Calculated properties

* SiSe2 (Pa-3): r²SCAN+D3(BJ) density of states within about 0.4 eV of the Fermi level 0.336 states/eV per atom, energy relative to the Ibam structure 469.3 meV/atom
* MnFeSe2 (P-3m1), -2.4% uniaxial strain along [0001]: DFT-PBE lattice constant a 3.835 Å, lattice constant c 5.168 Å, density 6.778 g/cm³, mean distance to the nearest neighbour 2.511 Å, shortest distance from Mn to its first shell of neighbours 2.584 Å, longest distance from Mn to its first shell of neighbours 2.649 Å
* CoNi3O4 (P2/m), +0.75% uniaxial deformation along [100]: PET-OMat-S (machine-learned potential) volume 9.6 Å³/atom
* HfZrGe2O8 (I-4), (001) plane strained biaxially by +1%: SevenNet-l3i5+D3(BJ) (machine-learned potential) volume 10.7 Å³/atom